compound	symmetry	case	functional	substitution energy E_sub [eV]
Pt₂B (platinum boride)	P6₃/mmc	Ir substituting for Pt (IrPt), 1 out of 16	PET-OMat-S (machine-learned potential)	0.27